formula & case & theory & remark & result \\
\hline
amorphous 4:2:3 indium-gallium-zinc oxide & hydroxyl's O at interstitial H (charge -1; with two electrons trapped on metals) & LAK ΔSCF on r2SCAN geometries & a learned potential made the glass; without the cell's charged background, about 0.2 eV higher per unit of positive charge; most sites may ionize in a larger cell; some sites include a lasting rearrangement of the glass; most sites are probably less stable than at charge +1 & average O 1s binding energy shift of 23 sites with respect to the O average in the defect-free film 1.21 eV; E$_b$(O 1s, lowest of 23 sites) − E$_b$(O 1s, defect-free film mean) 0.62 eV; highest O 1s core-level shift among 23 sites, relative to the mean O 1s binding energy of the defect-free film 2.00 eV; average O 1s binding energy of the 3 sites bonded to 1 Ga and 1 Zn minus the average for O in the defect-free film 1.40 eV; site-averaged O 1s CLS in 2-fold indium coordination (4 sites, site BE minus mean O BE in the defect-free film) 1.02 eV; average O 1s binding energy of the 5 sites bonded to 2 In and 1 Zn minus the average for O in the defect-free film 1.11 eV \\
low-density amorphous InGaZnO$_4$ (4.75 g/cm³) & O atom (neighbours Zn at 2.04 Å (which has 4 O), In at 2.11 Å (5 O), In at 2.15 Å (6 O), In at 2.20 Å (5 O)), quenched structure 5, no defects & LAK ΔSCF on r2SCAN geometries & not checked against measurements; a learned potential made the glass & O 1s binding energy relative to the average for oxygen in the defect-free film -0.30 eV \\
amorphous 4:1:1 indium-gallium-zinc oxide & O atom (neighbours Ga at 1.91 Å (which has 4 O), Zn at 2.04 Å (4 O), In at 2.14 Å (5 O), In at 2.21 Å (6 O); 3.8 Å from the defect) at an O vacancy (charge +2; the missing O was bonded to 2 In, 1 Ga and 1 Zn; nearest metals Ga at 2.3 Å, In at 2.3 Å, In at 2.5 Å, Zn at 2.7 Å and In at 3.6 Å) & LAK ΔSCF on r2SCAN geometries & not checked against measurements; a learned potential made the glass; includes a lasting rearrangement of the glass; without the cell's charged background, about 0.2 eV higher per unit of positive charge & O 1s binding energy relative to the average for oxygen in the defect-free film 0.72 eV \\
hydroxylated m-ZrO$_2$(-111) slab with 4.5 bridge-bonded OH per nm² of surface & O atom (bonded to C, and to Zr of the surface) of intact adsorbed acetic acid, surface concentration Γ = 0.75 nm⁻² & r2SCAN ΔSCF on r2SCAN+rVV10 geometries & not checked against measurements; at best metastable, as a reacted form is lower; a bond of the surface opens & O 1s CLS vs. C-bonded O in gas-phase AcOH -1.35 eV; initial-state contribution to the O 1s core-level shift relative to O bonded to C in gas-phase AcOH 0.36 eV; final-state effect on the O 1s core-electron binding energy shift from O bonded to C in gaseous AcOH -1.71 eV \\
wurtzite zinc oxide & Br dopant on an O site, charge +1, atom: O with 4 Zn at 1.93 to 1.98 Å, 3.3 Å from the defect & HSE06 ΔSCF on r2SCAN geometries & such values missed their lab check & O 1s core-level binding energy shift from the defect-free crystal 0.49 eV \\
β-phase Ga$_2$O$_3$ (010) facet with a hydroxyl layer of 5.8 terminally bound and 5.8 bridge-bonded OH per nm² & O atom (in ClMoO2; bonded to Mo, and to Ga of the surface; accepting an H bond from O) of the adsorbed product of the step O-H* + MoO2Cl2 → O-MoO2Cl* + HCl, surface concentration Γ = 0.73 nm⁻² & PBEsol ΔSCF on r2SCAN+rVV10 geometries & not checked against measurements; the product may have lower forms & O 1s CLS vs. Mo-bonded O in gas-phase MoO$_2$Cl$_2$ -2.25 eV \\
bare CoSi2(111), ending in a Si-Co-Si trilayer & O atom (bonded to 2 O) of intact adsorbed O3, coverage 0.91 per nm² & r2SCAN ΔSCF on r2SCAN+rVV10 geometries & not checked against measurements; at best metastable, as a reacted form is lower & core-level O 1s binding-energy shift (relative to O bonded to 2 O in gaseous O3, after adding the adsorbate-free surface's work function) -9.92 eV; initial-state part of the O 1s shift (relative to O bonded to 2 O in gaseous O3, after adding the adsorbate-free surface's work function) -3.99 eV; final-state (screening) part of the O 1s shift (relative to O bonded to 2 O in gaseous O3, after adding the adsorbate-free surface's work function) -5.93 eV \\
HfO2/SiO2 on Si(001) (model 2) & O atom (bonded to 2 Si at 1.68 to 1.70 Å and 1 Hf at 2.38 Å; 1.6 Å into the amorphous SiO2 from the SiO2/HfO2 interface nearest the channel's lower face) in a stack & r2SCAN ΔSCF on HSE06 geometries & atoms' shifts narrowly missed their lab check; one small model of the interface & shift in oxygen 1s binding energy from the average for atoms inside the amorphous SiO$_2$ layer atop the channel 0.60 eV \\
HfO2/SiO2 on Si0.75Ge0.25(001) strained to Si & O atom (bonded to 1 Si at 1.61 Å and 1 Sb at 1.96 Å with an angle of 151°; bonded to the added Sb; 0.1 Å into the amorphous SiO2 from the Si0.75Ge0.25/SiO2 interface at the channel's lower face) at a Si dangling bond (backed by two Ge and one O) with Sb in place of the Si (charge 0; at the Si0.75Ge0.25/SiO2 interface at the channel's lower face) in a stack & r2SCAN ΔSCF on HSE06 geometries & atoms' shifts narrowly missed their lab check; one small model of the interface; the alloy is an ordered stand-in & O 1s core-electron binding energy (CEBE) minus its mean inside the amorphous SiO$_2$ on the channel's top face without the defect -2.03 eV \\
SiO2 on Si(110) & O atom (bonded to 2 Si at 1.63 to 1.64 Å with an angle of 121°; 2.8 Å from the defect's centre; 2.1 Å into the amorphous SiO2 from the interface) at an O vacancy (charge 0; 2.5 Å into the amorphous SiO2 from the interface) in a stack & HSE06 ΔSCF & atoms' shifts narrowly missed their lab check; one small model of the interface & O 1s CLS vs. mean BE inside defect-free a-SiO$_2$ -0.77 eV \\
bare hexagonal La2O3(0001) & surface O atom (bonded to 2 La, and to Hf of the adsorbate; 0.9 Å above the adsorbate-free surface's top heavy atom) beside the adsorbed product of the step HfCl4 → HfCl3* + Cl*, coverage 0.83 per nm² & r2SCAN ΔSCF on r2SCAN+rVV10 geometries & its lab check passed, but had no case like this; the substrate's O line converged slowly; the product may have lower forms; a little less sure, as it converged slowly & O 1s core-level shift with respect to the substrate line 1.23 eV; final-state component of the O 1s CLS (referenced to the substrate line) 0.32 eV \\
low quartz (silica) & complex of F at an interstitial site and a Hf dopant on a Si site, charge -1, atom: O with 1 Si at 1.58 Å and 1 Hf at 1.97 Å, 2.0 Å from the defect & PBEsol ΔSCF on r2SCAN geometries & such values missed their lab check & O 1s core-level binding energy shift from the defect-free crystal -2.46 eV \\
amorphous HfO$_2$ film on a monolayer of WSe$_2$ & O atom (bonded to 2 Hf at 1.98 to 2.00 Å with an angle of 103°; 0.0 Å from the defect's centre; 1.6 Å into the amorphous HfO2 from the interface) at an O dangling bond (backed by two Hf) (charge -1; 1.6 Å into the amorphous HfO2 from the interface) in a stack & PBEsol ΔSCF on HSE06+D3(BJ) geometries & atoms' shifts narrowly missed their lab check; one small model of the interface & O 1s CLS vs. mean BE inside defect-free a-HfO$_2$ -1.24 eV; O 1s binding energy shift due to initial-state effects, relative to the line averaged over the interior of the amorphous HfO$_2$ before the defect is introduced -1.12 eV; final-state contribution to the O 1s core-level shift relative to the mean line inside defect-free amorphous HfO$_2$ -0.12 eV \\
amorphous Ga-Zn oxide (Ga:Zn = 1:2) & O atom (neighbours Zn at 1.94 Å (which has 4 O), Zn at 2.03 Å (4 O), Ga at 2.08 Å (5 O), Zn at 2.17 Å (4 O); 3.08 Å from the defect) at an O vacancy holding one H (charge +1; as H on metal; the missing O was bonded to 2 Ga and 2 Zn; nearest metals Ga at 1.7 Å, Zn at 2.5 Å, Zn at 2.7 Å, Zn at 3.4 Å and Ga at 3.6 Å) & LAK ΔSCF on r2SCAN geometries & not checked against measurements; a learned potential made the glass; includes a lasting rearrangement of the glass; without the cell's charged background, about 0.2 eV higher per unit of positive charge & O 1s binding energy relative to the average for oxygen in the defect-free film 0.02 eV \\
SiO$_2$ with an underlying Si$_3$N$_4$ layer & O atom (bonded to 2 Si at 1.61 to 1.67 Å with an angle of 125°; 2.3 Å from the defect's centre; 0.8 Å into the amorphous Si3N4 from the interface) at a Si dangling bond (backed by two N and one O) with added Cl (charge 0; 0.1 Å into the amorphous SiO2 from the interface) in a stack & HSE06 ΔSCF & atoms' shifts narrowly missed their lab check; one small model of the interface & E$_B$(O 1s, with defect) − E$_B$(O 1s, same atom without defect) 0.30 eV \\
hydroxylated α-Al$_2$O$_3$(0001) slab carrying 15.3 bridging OH groups per square nanometer of surface & O atom (in C12H27HfO3; bonded to C and Hf; accepting an H bond from O; O-C 1.41 Å, O-Hf 2.01 Å) of the adsorbed product of the step O-H* + Hf(OtBu)4 → O-Hf(OtBu)3* + tBuOH, surface concentration Γ = 0.73 nm⁻² & PBEsol ΔSCF on r2SCAN+rVV10 geometries & not checked against measurements; the product may have lower forms & core-level O 1s binding-energy shift (relative to O bonded to C and Hf in gaseous Hf(OtBu)4) -1.86 eV \\
fluorine-passivated Si(100)-2×1 surface with a single F on every dimer atom & O atom (bonded to 2 Si of the surface) of reacted N2O (split into N2 (with no bond to the surface) and O (on Si)), surface concentration Γ = 0.85 nm⁻² & PBEsol ΔSCF on r2SCAN+rVV10 geometries & not checked against measurements; other products may be lower & O 1s CLS vs. N-bonded O in gas-phase N$_2$O -3.99 eV \\
Ir(111) with a quarter monolayer of O adsorbed at fcc hollows in a (2×2) pattern & O atom (bonded to O, and to Ir of the surface) of intact adsorbed O3, surface concentration Γ = 0.98 nm⁻² & RPBE ΔSCF on r2SCAN+rVV10 geometries & not checked against measurements; at best metastable, as a reacted form is lower & O 1s binding energy shift relative to O bonded to O in gas-phase O$_3$, after adding the work function of the adsorbate-free surface -5.35 eV \\
amorphous 2:3:1 indium-gallium-zinc oxide & O atom (of a hydroxyl; neighbours Ga at 2.05 Å (which has 5 O), Ga at 2.09 Å (6 O), In at 2.38 Å (5 O); H at 0.969 Å; 0.97 Å from the defect) at interstitial H (charge -1; as a hydroxyl; nearest metals Ga at 2.3 Å, Ga at 2.4 Å, Ga at 2.5 Å, In at 2.5 Å and In at 2.8 Å) & HSE06 ΔSCF on r2SCAN geometries & a learned potential made the glass; it may ionize in a larger cell; metals trap two of the electrons, and in HSE06 such forms are almost never as stable as charge +1; without the cell's charged background, about 0.2 eV higher per unit of positive charge & O 1s binding energy relative to the average for oxygen in the defect-free film 0.35 eV \\
amorphous 1:1:4 indium-gallium-zinc oxide & O atom (of a hydroxyl; neighbours Zn at 1.98 Å (which has 5 O), Zn at 1.99 Å (4 O); H at 0.973 Å; 0.97 Å from the defect) at interstitial H (charge -1; as a hydroxyl; nearest metals Zn at 2.2 Å, Zn at 2.4 Å, Zn at 2.4 Å, Ga at 2.6 Å and In at 2.9 Å) & LAK ΔSCF on r2SCAN geometries & a learned potential made the glass; it may ionize in a larger cell; metals trap two of the electrons, and in HSE06 such forms are almost never as stable as charge +1; without the cell's charged background, about 0.2 eV higher per unit of positive charge & O 1s binding energy relative to the average for oxygen in the defect-free film 1.02 eV \\
Al$_2$O$_3$-on-germanium system with (001) substrate orientation & O atom (bonded to 3 Al at 1.77 to 1.83 Å; 2.3 Å into the amorphous Al2O3 from the interface) in a stack & r2SCAN ΔSCF on HSE06 geometries & atoms' shifts narrowly missed their lab check; one small model of the interface & O 1s XPS peak shift towards higher binding energy from the average position inside the amorphous Al$_2$O$_3$ -0.28 eV \\
am-In$_2$O$_3$ & O atom (neighbours In at 2.15 Å (which has 5 O), In at 2.17 Å (5 O), In at 2.25 Å (5 O), In at 2.37 Å (6 O); 3.68 Å from the defect) at an O vacancy holding one H (charge -1; as H on metal; the missing O was bonded to 3 In; nearest metals In at 2.1 Å, In at 2.4 Å, In at 2.5 Å, In at 3.2 Å and In at 3.6 Å) & LAK ΔSCF on r2SCAN geometries & not checked against measurements; a learned potential made the glass; it may ionize in a larger cell; metals trap two of the electrons, and in HSE06 such forms are almost never as stable as charge +1; includes a lasting rearrangement of the glass; without the cell's charged background, about 0.2 eV higher per unit of positive charge & O 1s binding energy relative to the average for oxygen in the defect-free film -0.45 eV \\
amorphous ternary oxide containing gallium and zinc in a mole ratio of 1 to 1 & O atom (neighbours Ga at 1.88 Å (which has 4 O), Zn at 1.93 Å (4 O), Ga at 1.96 Å (5 O)), quenched structure 1, no defects & r2SCAN ΔSCF & not checked against measurements; a learned potential made the glass & O 1s binding energy relative to the average for oxygen in the defect-free film -0.15 eV \\
bixbyite scandia & complex of an O monovacancy and an O monovacancy, charge 0, atom: O with 4 Sc at 2.10 to 2.15 Å, 2.7 Å from the defect & r2SCAN ΔSCF & such values missed their lab check & O 1s core-level binding energy shift from the defect-free crystal -0.01 eV; O 1s initial-state CLS vs. defect-free bulk 0.13 eV; final-state contribution to the O 1s core-level shift relative to the perfect crystal -0.14 eV \\